Simulation summary

| compound | symmetry | method | min. optical phonon freq. at Γ (imag. as negative) [cm⁻¹] | average lattice thermal conductivity at room temperature [W m-1 K-1] | directionally averaged lattice thermal conductivity at room temperature without isotope scattering [W m-1 K-1] |
|---|---|---|---|---|---|
| HfSn3O8 | P2/m | DFT (r2SCAN) | 93.10 | 28.98 | 29.83 |